Relaxed structures from a DFT study of the reaction O-InMe2* + MeOH → O-InMe(OMe)* + CH4 (co-reactant's ligand exchange; following O-H* + InMe3 → O-InMe2* + CH4; the grafted In is bonded to one O and one OH of the surface) on α-cristobalite SiO2(101) with 4.9 single silanols per nm²

They can include metastable forms, forms that only their symmetry keeps from distorting, and reference structures, such as a clean host or a free molecule. Many lattices were held, and may come from another functional. Learned potentials proposed many of the starting structures, and made any amorphous part.

A slab (3 C, 25 H, 1 In, 65 O and 32 Si atoms), relaxed in r2SCAN+rVV10 with the first 40 atoms held:
126
Lattice="12.8567 0 0 -2.0524 12.6918 0 0 0 25" pbc="T T F"
H 7.08 2.814 6
H 3.353 5.987 6
H -0.375 9.16 6
H 8.755 12.333 6
H 1.73 0.184 6.474
H 10.859 3.357 6.474
H 7.132 6.53 6.474
H 3.405 9.703 6.474
O 5.86 1.102 7.332
O 2.133 4.275 7.332
O 11.262 7.448 7.332
O 7.535 10.621 7.332
Si 6.589 2.542 7.355
Si 2.862 5.715 7.355
Si -0.866 8.888 7.355
Si 8.264 12.061 7.355
Si 2.254 0.294 7.843
O 9.266 0.518 7.774
Si 11.383 3.467 7.843
O 5.539 3.691 7.774
Si 7.656 6.64 7.843
O 1.812 6.864 7.774
Si 3.929 9.813 7.843
O 10.942 10.037 7.774
O 0 2.816 7.898
O 9.129 5.989 7.898
O 5.402 9.162 7.898
O 1.675 12.335 7.898
Si 5.232 0.017 8.345
O 2.383 1.84 8.29
Si 1.505 3.19 8.345
O 11.512 5.013 8.29
Si 10.634 6.363 8.345
O 7.785 8.186 8.29
Si 6.907 9.536 8.345
O 4.058 11.358 8.29
O 7.806 2.577 8.414
O 4.078 5.75 8.414
O 0.351 8.923 8.414
O 9.48 12.096 8.414
Si 9.106 1.719 8.856
O 10.408 2.676 8.867
Si 5.378 4.893 8.855
O 6.682 5.847 8.866
Si 1.651 8.067 8.857
O 2.957 9.018 8.864
Si 10.777 11.237 8.852
O -0.776 12.192 8.867
O 5.249 0.651 9.833
O 1.515 3.831 9.823
O 10.659 7.003 9.824
O 6.953 10.18 9.819
O 10.542 10.658 10.34
O 8.919 1.15 10.36
O 5.184 4.334 10.36
O 1.462 7.51 10.363
O 0.062 2.158 11.244
O 9.203 5.323 11.226
O 5.47 8.501 11.195
Si 6.259 9.917 11.241
O 1.72 11.674 11.209
Si 4.564 0.389 11.273
Si 0.839 3.581 11.261
Si 9.978 6.748 11.258
O 3.573 1.618 11.622
O -0.179 4.792 11.594
O 8.947 7.948 11.585
O 5.233 11.123 11.552
Si 9.379 1.348 11.902
Si 5.646 4.542 11.9
Si 1.913 7.739 11.906
Si 11.046 10.847 11.868
O -0.347 10.218 12.057
O 10.853 0.752 12.163
O 7.121 3.943 12.153
O 3.39 7.134 12.166
O 9.476 2.912 12.298
O 5.753 6.107 12.292
O 2.02 9.292 12.312
O -1.694 12.411 12.262
O 5.731 0.388 12.409
Si 12.409 1.112 12.386
O 2.004 3.615 12.38
Si 8.671 4.307 12.381
O 11.129 6.777 12.396
Si 4.942 7.499 12.364
O 7.401 9.935 12.389
Si 1.177 10.685 12.4
Si -0.4 5.917 12.742
Si 8.725 9.068 12.735
Si 5.009 12.222 12.718
O 8.321 0.539 12.831
Si 3.321 2.753 12.751
O 4.598 3.746 12.841
O 0.865 6.919 12.837
O 9.996 10.064 12.832
O -0.193 1.789 13.847
O 8.91 5.026 13.829
O 5.215 8.247 13.797
O 1.335 11.423 13.795
H 6.126 8.177 14.123
O 8.378 8.33 14.149
H 5.015 10.467 14.1
O 4.749 11.401 14.122
H 0.723 1.756 14.167
O 2.926 2.082 14.179
H 9.817 4.975 14.165
O -0.75 5.195 14.163
H -0.354 4.331 14.333
H 8.691 7.422 14.254
H 3.467 1.353 14.507
H 2.547 8.622 15.135
H 0.114 11.498 15.134
H 5.436 1.194 15.294
In 2.567 11.29 15.543
H -0.197 9.337 15.848
C 2.866 9.22 15.991
C 5.045 0.615 16.136
O 0.145 11.389 16.108
H 3.913 8.998 16.197
H -1.64 10.32 16.224
C -0.572 10.191 16.425
H 4.166 1.114 16.551
H 5.819 0.602 16.905
H 2.27 8.94 16.861
H -0.428 9.995 17.487

A slab (3 C, 25 H, 1 In, 65 O and 32 Si atoms), relaxed in r2SCAN+rVV10 with the first 40 atoms held:
126
Lattice="12.8567 0 0 -2.0524 12.6918 0 0 0 25" pbc="T T F"
H 7.08 2.814 6
H 3.353 5.987 6
H -0.375 9.16 6
H 8.755 12.333 6
H 1.73 0.184 6.474
H 10.859 3.357 6.474
H 7.132 6.53 6.474
H 3.405 9.703 6.474
O 5.86 1.102 7.332
O 2.133 4.275 7.332
O 11.262 7.448 7.332
O 7.535 10.621 7.332
Si 6.589 2.542 7.355
Si 2.862 5.715 7.355
Si -0.866 8.888 7.355
Si 8.264 12.061 7.355
Si 2.254 0.294 7.843
O 9.266 0.518 7.774
Si 11.383 3.467 7.843
O 5.539 3.691 7.774
Si 7.656 6.64 7.843
O 1.812 6.864 7.774
Si 3.929 9.813 7.843
O 10.942 10.037 7.774
O 0 2.816 7.898
O 9.129 5.989 7.898
O 5.402 9.162 7.898
O 1.675 12.335 7.898
Si 5.232 0.017 8.345
O 2.383 1.84 8.29
Si 1.505 3.19 8.345
O 11.512 5.013 8.29
Si 10.634 6.363 8.345
O 7.785 8.186 8.29
Si 6.907 9.536 8.345
O 4.058 11.358 8.29
O 7.806 2.577 8.414
O 4.078 5.75 8.414
O 0.351 8.923 8.414
O 9.48 12.096 8.414
Si 9.109 1.721 8.853
O 10.408 2.678 8.867
Si 5.378 4.894 8.857
O 6.681 5.849 8.866
Si 1.65 8.065 8.854
O 2.955 9.02 8.866
Si 10.777 11.237 8.852
O -0.775 12.19 8.867
O 5.227 0.643 9.838
O 1.521 3.84 9.817
O 10.655 7.008 9.823
O 6.948 10.177 9.822
O 1.46 7.482 10.349
O 10.541 10.654 10.339
O 8.939 1.148 10.358
O 5.194 4.343 10.367
O 0.082 2.162 11.239
O 9.188 5.336 11.221
O 5.452 8.51 11.203
Si 6.254 9.917 11.243
Si 4.537 0.418 11.286
Si 0.852 3.59 11.259
Si 9.973 6.755 11.255
O 1.692 11.703 11.264
O 3.575 1.657 11.648
O -0.184 4.793 11.578
O 8.943 7.957 11.586
O 5.229 11.128 11.556
Si 9.41 1.365 11.894
Si 5.647 4.553 11.91
Si 1.91 7.715 11.888
Si 11.045 10.846 11.867
O -0.354 10.196 12.055
O 10.879 0.776 12.186
O 7.121 3.949 12.17
O 3.386 7.109 12.159
O -1.68 12.41 12.243
O 9.486 2.928 12.283
O 5.768 6.122 12.298
O 2.031 9.276 12.259
O 5.73 0.406 12.402
Si 12.445 1.12 12.39
O 2.01 3.644 12.379
Si 8.672 4.319 12.381
O 11.122 6.774 12.394
Si 4.93 7.497 12.366
O 7.386 9.936 12.399
Si 1.167 10.65 12.405
Si -0.406 5.91 12.732
Si 8.72 9.075 12.738
Si 5.019 12.266 12.677
O 8.344 0.547 12.811
Si 3.318 2.78 12.805
O 0.859 6.914 12.828
O 9.982 10.077 12.828
O 4.6 3.778 12.859
O -0.131 1.795 13.846
O 8.928 5.033 13.828
O 5.177 8.252 13.806
O 1.331 11.29 13.846
H 0.794 1.772 14.148
H 9.845 4.995 14.143
O -0.757 5.179 14.148
H 6.084 8.169 14.141
H 5.078 10.54 14.12
O 4.741 11.454 14.112
O 2.931 2.139 14.224
O 8.366 8.336 14.15
H -0.35 4.32 14.314
H 8.71 7.442 14.271
H 3.594 1.568 14.74
H 7.408 2.304 14.991
H 9.185 2.275 15.087
In 2.718 11.444 15.301
O 4.625 0.763 15.553
C 8.262 2.041 15.616
H 8.238 0.973 15.832
H 3.619 9.044 16.07
H 8.222 2.61 16.545
H 5.05 2.481 16.593
C 3.274 9.896 16.657
C 4.999 1.401 16.763
H 5.986 1.074 17.11
H 2.416 9.596 17.259
H 4.074 10.245 17.311
H 4.271 1.216 17.564

A slab (3 C, 25 H, 1 In, 65 O and 32 Si atoms), relaxed in r2SCAN+rVV10 with the first 40 atoms held:
126
Lattice="12.8567 0 0 -2.0524 12.6918 0 0 0 25" pbc="T T F"
H 7.08 2.814 6
H 3.353 5.987 6
H -0.375 9.16 6
H 8.755 12.333 6
H 1.73 0.184 6.474
H 10.859 3.357 6.474
H 7.132 6.53 6.474
H 3.405 9.703 6.474
O 5.86 1.102 7.332
O 2.133 4.275 7.332
O 11.262 7.448 7.332
O 7.535 10.621 7.332
Si 6.589 2.542 7.355
Si 2.862 5.715 7.355
Si -0.866 8.888 7.355
Si 8.264 12.061 7.355
Si 2.254 0.294 7.843
O 9.266 0.518 7.774
Si 11.383 3.467 7.843
O 5.539 3.691 7.774
Si 7.656 6.64 7.843
O 1.812 6.864 7.774
Si 3.929 9.813 7.843
O 10.942 10.037 7.774
O 0 2.816 7.898
O 9.129 5.989 7.898
O 5.402 9.162 7.898
O 1.675 12.335 7.898
Si 5.232 0.017 8.345
O 2.383 1.84 8.29
Si 1.505 3.19 8.345
O 11.512 5.013 8.29
Si 10.634 6.363 8.345
O 7.785 8.186 8.29
Si 6.907 9.536 8.345
O 4.058 11.358 8.29
O 7.806 2.577 8.414
O 4.078 5.75 8.414
O 0.351 8.923 8.414
O 9.48 12.096 8.414
Si 9.107 1.72 8.853
O 10.408 2.677 8.866
Si 5.376 4.89 8.858
O 6.68 5.845 8.867
Si 1.649 8.069 8.857
O 2.961 9.012 8.867
Si 10.78 11.239 8.851
O -0.775 12.195 8.866
O 5.293 0.651 9.823
O 1.532 3.841 9.819
O 10.651 7.003 9.826
O 6.919 10.154 9.836
O 10.57 10.666 10.345
O 8.929 1.152 10.357
O 5.17 4.316 10.357
O 1.419 7.541 10.368
Si 4.597 0.359 11.245
O 0.067 2.166 11.212
O 9.18 5.333 11.223
O 1.799 11.62 11.187
Si 0.863 3.578 11.256
Si 9.98 6.743 11.264
O 5.528 8.477 11.312
Si 6.284 9.912 11.296
O 3.556 1.562 11.536
O -0.149 4.786 11.601
O 8.965 7.948 11.621
O 5.261 11.116 11.634
Si 9.403 1.367 11.891
Si 5.622 4.483 11.906
Si 1.896 7.733 11.905
Si 11.095 10.874 11.865
O 7.113 3.908 12.133
O 3.364 7.079 12.085
O -0.297 10.253 12.062
O 10.873 0.762 12.16
O -1.657 12.442 12.247
O 9.498 2.931 12.282
O 5.697 6.039 12.334
O 5.748 0.405 12.392
Si 12.429 1.13 12.366
O 2.027 3.568 12.379
Si 8.654 4.305 12.37
O 11.135 6.748 12.395
Si 4.903 7.443 12.393
O 2.034 9.27 12.375
O 7.47 9.965 12.398
Si 1.229 10.692 12.417
Si 3.319 2.647 12.714
O 8.357 0.567 12.834
O 4.6 3.635 12.838
Si -0.393 5.899 12.753
Si 8.791 9.094 12.751
O 10.051 10.098 12.832
Si 5.03 12.266 12.75
O 0.862 6.914 12.851
O -0.173 1.821 13.823
O 8.857 5.02 13.825
O 5.128 8.163 13.835
O 1.416 11.503 13.777
H 3.152 0.885 14.065
H 0.749 1.784 14.127
O 2.941 1.838 14.077
H 9.765 5.02 14.163
O -0.734 5.162 14.166
O 8.544 8.423 14.217
O 4.76 11.581 14.209
H -0.402 4.264 14.287
H 8.504 7.459 14.253
H 4.517 7.978 14.555
H 5.498 11.005 14.628
H 8.126 11.479 14.676
H 6.879 9.464 14.903
H 2.616 8.63 15.014
O 6.574 10.255 15.381
In 2.772 11.309 15.388
H 5.262 1.269 15.597
C 7.709 11.103 15.616
C 2.893 9.22 15.89
H 3.907 8.983 16.224
H 8.477 10.558 16.167
H 7.356 11.944 16.211
C 4.894 0.543 16.324
H 3.909 0.866 16.664
H 2.205 8.973 16.7
H 5.574 0.52 17.177

A slab (3 C, 25 H, 1 In, 65 O and 32 Si atoms), relaxed in r2SCAN+rVV10 with the first 40 atoms held:
126
Lattice="12.8567 0 0 -2.0524 12.6918 0 0 0 25" pbc="T T F"
H 7.08 2.814 6
H 3.353 5.987 6
H -0.375 9.16 6
H 8.755 12.333 6
H 1.73 0.184 6.474
H 10.859 3.357 6.474
H 7.132 6.53 6.474
H 3.405 9.703 6.474
O 5.86 1.102 7.332
O 2.133 4.275 7.332
O 11.262 7.448 7.332
O 7.535 10.621 7.332
Si 6.589 2.542 7.355
Si 2.862 5.715 7.355
Si -0.866 8.888 7.355
Si 8.264 12.061 7.355
Si 2.254 0.294 7.843
O 9.266 0.518 7.774
Si 11.383 3.467 7.843
O 5.539 3.691 7.774
Si 7.656 6.64 7.843
O 1.812 6.864 7.774
Si 3.929 9.813 7.843
O 10.942 10.037 7.774
O 0 2.816 7.898
O 9.129 5.989 7.898
O 5.402 9.162 7.898
O 1.675 12.335 7.898
Si 5.232 0.017 8.345
O 2.383 1.84 8.29
Si 1.505 3.19 8.345
O 11.512 5.013 8.29
Si 10.634 6.363 8.345
O 7.785 8.186 8.29
Si 6.907 9.536 8.345
O 4.058 11.358 8.29
O 7.806 2.577 8.414
O 4.078 5.75 8.414
O 0.351 8.923 8.414
O 9.48 12.096 8.414
Si 9.107 1.721 8.849
Si 10.781 11.239 8.85
O 10.407 2.678 8.866
Si 5.376 4.888 8.855
O 6.679 5.847 8.867
Si 1.652 8.069 8.861
O 2.96 9.016 8.864
O -0.776 12.196 8.866
O 5.287 0.657 9.821
O 1.525 3.841 9.82
O 10.637 7.007 9.828
O 6.909 10.169 9.829
O 8.933 1.139 10.347
O 5.18 4.287 10.344
O 10.572 10.661 10.344
O 1.453 7.541 10.377
Si 4.577 0.39 11.243
O 0.045 2.198 11.235
O 9.157 5.365 11.243
O 1.759 11.662 11.189
Si 0.853 3.603 11.261
Si 9.967 6.767 11.27
O 5.476 8.524 11.299
Si 6.24 9.949 11.276
O 3.553 1.609 11.524
O -0.149 4.825 11.596
O 8.956 7.98 11.632
O 5.234 11.168 11.603
Si 9.402 1.377 11.877
Si 5.633 4.488 11.887
Si 1.913 7.763 11.92
Si 11.091 10.887 11.863
O 7.116 3.903 12.147
O -0.308 10.265 12.089
O 10.865 0.761 12.167
O 9.516 2.946 12.235
O 5.731 6.059 12.24
O 3.377 7.125 12.156
O -1.662 12.457 12.225
O 5.724 0.432 12.396
Si 12.42 1.141 12.372
O 2.014 3.596 12.387
Si 8.658 4.307 12.375
O 11.123 6.78 12.402
Si 4.931 7.452 12.401
O 2.036 9.31 12.353
O 7.43 10.011 12.379
Si 1.221 10.722 12.426
Si 3.316 2.683 12.714
Si -0.394 5.938 12.749
Si 8.749 9.149 12.725
Si 5.014 12.303 12.739
O 8.341 0.605 12.825
O 4.593 3.678 12.834
O 10.031 10.121 12.83
O 0.856 6.954 12.851
O -0.184 1.797 13.844
O 8.891 4.97 13.846
O 1.421 11.526 13.785
O 5.183 8.052 13.89
H 3.181 0.92 14.075
H 0.742 1.774 14.139
O 2.947 1.868 14.075
H 9.807 4.948 14.162
O -0.748 5.204 14.162
H 6.093 7.987 14.206
O 8.373 8.514 14.195
O 4.779 11.606 14.198
H -0.342 4.345 14.331
H 8.325 11.865 14.408
H 8.848 7.727 14.483
H 5.586 11.197 14.652
H 2.527 8.606 15.04
H 7.288 9.912 15.132
O 6.877 10.738 15.43
In 2.77 11.28 15.412
C 7.887 11.762 15.405
H 5.251 1.259 15.592
H 9.447 0.006 15.673
C 2.835 9.198 15.902
H 8.669 11.542 16.136
H 3.845 8.9 16.185
C 4.906 0.528 16.326
H 3.926 0.842 16.689
H 2.158 8.999 16.735
H 5.603 0.515 17.166

A slab (3 C, 25 H, 1 In, 65 O and 32 Si atoms), relaxed in r2SCAN+rVV10 with the first 40 atoms held:
126
Lattice="12.8567 0 0 -2.0524 12.6918 0 0 0 25" pbc="T T F"
H 7.08 2.814 6
H 3.353 5.987 6
H -0.375 9.16 6
H 8.755 12.333 6
H 1.73 0.184 6.474
H 10.859 3.357 6.474
H 7.132 6.53 6.474
H 3.405 9.703 6.474
O 5.86 1.102 7.332
O 2.133 4.275 7.332
O 11.262 7.448 7.332
O 7.535 10.621 7.332
Si 6.589 2.542 7.355
Si 2.862 5.715 7.355
Si -0.866 8.888 7.355
Si 8.264 12.061 7.355
Si 2.254 0.294 7.843
O 9.266 0.518 7.774
Si 11.383 3.467 7.843
O 5.539 3.691 7.774
Si 7.656 6.64 7.843
O 1.812 6.864 7.774
Si 3.929 9.813 7.843
O 10.942 10.037 7.774
O 0 2.816 7.898
O 9.129 5.989 7.898
O 5.402 9.162 7.898
O 1.675 12.335 7.898
Si 5.232 0.017 8.345
O 2.383 1.84 8.29
Si 1.505 3.19 8.345
O 11.512 5.013 8.29
Si 10.634 6.363 8.345
O 7.785 8.186 8.29
Si 6.907 9.536 8.345
O 4.058 11.358 8.29
O 7.806 2.577 8.414
O 4.078 5.75 8.414
O 0.351 8.923 8.414
O 9.48 12.096 8.414
Si 9.101 1.72 8.848
O 10.409 2.669 8.868
Si 5.377 4.891 8.851
O 6.681 5.847 8.867
Si 1.651 8.07 8.853
O 2.961 9.014 8.867
Si 10.78 11.239 8.856
O -0.775 12.195 8.865
O 5.286 0.655 9.822
O 1.543 3.798 9.84
O 10.666 6.983 9.838
O 6.933 10.17 9.828
O 8.855 1.156 10.342
O 5.172 4.311 10.343
O 1.443 7.524 10.361
O 10.58 10.676 10.356
O 9.249 5.255 11.22
O 1.802 11.632 11.194
Si 4.611 0.365 11.257
O 0.087 2.145 11.295
Si 0.913 3.538 11.298
Si 10.019 6.679 11.28
O 5.564 8.456 11.262
Si 6.312 9.892 11.287
O 3.587 1.57 11.582
O -0.095 4.76 11.63
O 8.987 7.862 11.664
O 5.275 11.071 11.657
Si 9.401 1.304 11.855
Si 5.67 4.483 11.874
Si 1.956 7.733 11.882
Si -1.747 10.853 11.881
O 10.864 0.646 11.968
O 7.148 3.857 12.06
O 3.419 7.07 12.071
O -0.274 10.24 12.051
O 9.537 2.857 12.304
O 5.79 6.042 12.283
O 2.083 9.272 12.335
O -1.675 12.405 12.327
O 5.779 0.384 12.385
Si 12.372 1.074 12.375
O 2.067 3.53 12.428
Si 8.684 4.231 12.351
O 11.172 6.664 12.418
Si 4.966 7.426 12.362
O 7.507 9.918 12.378
Si 1.252 10.681 12.412
O 8.386 0.513 12.838
Si 3.397 2.658 12.772
O 4.642 3.696 12.833
Si -0.308 5.892 12.76
Si 8.816 9.042 12.758
O 10.087 10.027 12.831
Si 5.043 12.232 12.761
O 0.927 6.927 12.851
O 8.82 4.949 13.813
O 5.21 8.124 13.812
O 1.439 11.446 13.793
O 12.454 1.672 13.88
H 12.363 2.621 14.013
H 3.131 0.948 14.157
O 3.242 1.911 14.193
H 9.695 4.936 14.217
O -0.53 5.146 14.202
O 8.563 8.407 14.241
O 4.764 11.561 14.226
H 8.398 7.457 14.274
H 4.499 8.12 14.462
H 8.135 11.533 14.543
H 5.523 11.013 14.648
H 0.126 5.305 14.884
H 2.647 8.545 14.928
H 6.952 9.505 14.916
O 6.646 10.308 15.373
In 2.776 11.227 15.402
C 7.77 11.191 15.518
C 2.907 9.112 15.825
H 5.237 1.16 15.883
H 8.576 10.691 16.057
H 7.425 12.052 16.089
H 3.904 8.851 16.192
C 4.856 0.36 16.519
H 2.192 8.842 16.605
H 3.85 0.632 16.843
H 5.496 0.254 17.396

A slab (3 C, 25 H, 1 In, 65 O and 32 Si atoms), relaxed in r2SCAN+rVV10 with the first 40 atoms held:
126
Lattice="12.8567 0 0 -2.0524 12.6918 0 0 0 25" pbc="T T F"
H 7.08 2.814 6
H 3.353 5.987 6
H -0.375 9.16 6
H 8.755 12.333 6
H 1.73 0.184 6.474
H 10.859 3.357 6.474
H 7.132 6.53 6.474
H 3.405 9.703 6.474
O 5.86 1.102 7.332
O 2.133 4.275 7.332
O 11.262 7.448 7.332
O 7.535 10.621 7.332
Si 6.589 2.542 7.355
Si 2.862 5.715 7.355
Si -0.866 8.888 7.355
Si 8.264 12.061 7.355
Si 2.254 0.294 7.843
O 9.266 0.518 7.774
Si 11.383 3.467 7.843
O 5.539 3.691 7.774
Si 7.656 6.64 7.843
O 1.812 6.864 7.774
Si 3.929 9.813 7.843
O 10.942 10.037 7.774
O 0 2.816 7.898
O 9.129 5.989 7.898
O 5.402 9.162 7.898
O 1.675 12.335 7.898
Si 5.232 0.017 8.345
O 2.383 1.84 8.29
Si 1.505 3.19 8.345
O 11.512 5.013 8.29
Si 10.634 6.363 8.345
O 7.785 8.186 8.29
Si 6.907 9.536 8.345
O 4.058 11.358 8.29
O 7.806 2.577 8.414
O 4.078 5.75 8.414
O 0.351 8.923 8.414
O 9.48 12.096 8.414
Si 9.107 1.72 8.853
O 10.408 2.676 8.866
Si 5.376 4.89 8.857
O 6.68 5.846 8.868
Si 1.649 8.069 8.857
O 2.961 9.013 8.867
Si 10.78 11.239 8.851
O -0.775 12.195 8.866
O 5.29 0.652 9.823
O 1.533 3.837 9.821
O 10.651 7.002 9.826
O 6.916 10.158 9.835
O 10.57 10.664 10.344
O 8.929 1.153 10.358
O 5.17 4.311 10.354
O 1.425 7.537 10.367
Si 4.593 0.364 11.245
O 0.06 2.169 11.218
O 9.182 5.332 11.224
O 1.791 11.628 11.187
Si 0.861 3.579 11.258
Si 9.98 6.743 11.265
O 5.52 8.484 11.307
Si 6.28 9.915 11.295
O 3.556 1.571 11.538
O -0.148 4.791 11.599
O 8.963 7.948 11.62
O 5.259 11.12 11.639
Si 9.4 1.368 11.893
Si 5.624 4.488 11.9
Si 1.898 7.733 11.905
Si 11.093 10.874 11.864
O 7.113 3.907 12.132
O 3.365 7.079 12.098
O -0.299 10.253 12.064
O 10.869 0.76 12.164
O -1.659 12.442 12.243
O 9.499 2.932 12.284
O 5.707 6.046 12.314
O 5.743 0.409 12.393
Si 12.425 1.129 12.368
O 2.022 3.568 12.384
Si 8.653 4.306 12.371
O 11.134 6.751 12.396
Si 4.907 7.445 12.391
O 2.036 9.273 12.367
O 7.467 9.964 12.395
Si 1.228 10.693 12.416
Si 3.321 2.656 12.716
Si 8.789 9.095 12.749
O 8.352 0.572 12.836
O 4.597 3.651 12.836
Si -0.393 5.903 12.753
O 10.048 10.099 12.831
Si 5.025 12.271 12.754
O 0.861 6.919 12.852
O -0.178 1.815 13.828
O 8.851 5.022 13.825
O 5.144 8.151 13.838
O 1.419 11.497 13.778
H 3.169 0.9 14.078
H 0.745 1.783 14.13
O 2.956 1.852 14.086
H 9.759 5.029 14.163
O -0.732 5.164 14.166
O 8.543 8.427 14.217
O 4.753 11.59 14.215
H -0.398 4.266 14.285
H 8.48 7.464 14.253
H 4.489 8.023 14.533
H 5.497 11.019 14.634
H 8.09 11.518 14.591
H 6.886 9.485 14.908
H 2.595 8.603 15.025
O 6.588 10.284 15.377
In 2.764 11.292 15.393
C 7.72 11.15 15.553
H 5.208 1.261 15.714
C 2.9 9.2 15.888
H 8.52 10.624 16.078
H 3.921 8.963 16.199
H 7.382 11.995 16.152
C 4.823 0.498 16.392
H 3.815 0.784 16.697
H 2.234 8.959 16.719
H 5.46 0.453 17.277

A slab (2 C, 21 H, 1 In, 64 O and 32 Si atoms), relaxed in r2SCAN+rVV10 with the first 40 atoms held:
120
Lattice="12.8567 0 0 -2.0524 12.6918 0 0 0 25" pbc="T T F"
H 7.08 2.814 6
H 3.353 5.987 6
H -0.375 9.16 6
H 8.755 12.333 6
H 1.73 0.184 6.474
H 10.859 3.357 6.474
H 7.132 6.53 6.474
H 3.405 9.703 6.474
O 5.86 1.102 7.332
O 2.133 4.275 7.332
O 11.262 7.448 7.332
O 7.535 10.621 7.332
Si 6.589 2.542 7.355
Si 2.862 5.715 7.355
Si -0.866 8.888 7.355
Si 8.264 12.061 7.355
Si 2.254 0.294 7.843
O 9.266 0.518 7.774
Si 11.383 3.467 7.843
O 5.539 3.691 7.774
Si 7.656 6.64 7.843
O 1.812 6.864 7.774
Si 3.929 9.813 7.843
O 10.942 10.037 7.774
O 0 2.816 7.898
O 9.129 5.989 7.898
O 5.402 9.162 7.898
O 1.675 12.335 7.898
Si 5.232 0.017 8.345
O 2.383 1.84 8.29
Si 1.505 3.19 8.345
O 11.512 5.013 8.29
Si 10.634 6.363 8.345
O 7.785 8.186 8.29
Si 6.907 9.536 8.345
O 4.058 11.358 8.29
O 7.806 2.577 8.414
O 4.078 5.75 8.414
O 0.351 8.923 8.414
O 9.48 12.096 8.414
Si 9.106 1.72 8.854
O 10.409 2.674 8.867
Si 5.376 4.892 8.861
O 6.682 5.845 8.868
Si 1.647 8.07 8.856
O 2.962 9.01 8.867
Si 10.78 11.239 8.851
O -0.774 12.195 8.865
O 5.291 0.636 9.831
O 1.534 3.838 9.819
O 10.643 6.996 9.829
O 6.967 10.14 9.838
O 10.567 10.672 10.344
O 8.912 1.153 10.358
O 5.164 4.352 10.374
O 1.399 7.546 10.365
O 0.046 2.17 11.2
O 9.173 5.333 11.241
O 1.769 11.619 11.19
Si 4.589 0.345 11.252
Si 0.851 3.576 11.251
Si 9.969 6.749 11.269
O 5.504 8.462 11.256
Si 6.304 9.874 11.276
O 3.573 1.564 11.551
O -0.154 4.791 11.591
O 8.96 7.96 11.616
O 5.272 11.089 11.561
Si 9.379 1.359 11.896
Si 5.601 4.511 11.929
Si 1.869 7.736 11.902
Si 11.065 10.885 11.872
O 3.339 7.08 12.064
O -0.33 10.255 12.08
O 10.853 0.766 12.152
O 7.09 3.938 12.158
O -1.669 12.456 12.245
O 9.455 2.92 12.3
O 5.746 0.353 12.402
Si 12.407 1.139 12.358
O 2.011 3.555 12.378
Si 8.639 4.312 12.389
O 5.663 6.063 12.396
O 11.127 6.747 12.396
Si 4.87 7.468 12.366
O 2.008 9.272 12.378
O 7.42 9.895 12.441
Si 1.196 10.693 12.423
Si 3.309 2.65 12.723
Si 5.039 12.209 12.696
O 8.334 0.535 12.829
O 4.577 3.654 12.85
Si -0.405 5.893 12.753
Si 8.785 9.074 12.79
O 10.003 10.132 12.827
O 0.848 6.912 12.855
O -0.205 1.85 13.808
O 8.842 5.017 13.845
O 5.04 8.3 13.769
O 1.391 11.508 13.779
H 3.129 0.882 14.059
H 0.709 1.801 14.132
O 2.94 1.84 14.087
H 5.117 10.459 14.082
O 4.784 11.375 14.11
H -0.446 4.222 14.244
O -0.733 5.141 14.159
H 9.752 5.051 14.175
O 8.68 8.372 14.242
H 8.477 7.43 14.264
H 4.607 7.946 14.553
H 2.555 8.655 15.026
H 5.434 1.259 15.376
In 2.753 11.329 15.379
C 2.791 9.248 15.911
C 5.075 0.604 16.172
H 3.762 8.963 16.324
H 4.139 1.012 16.555
H 2.033 9.043 16.67
H 5.813 0.582 16.975
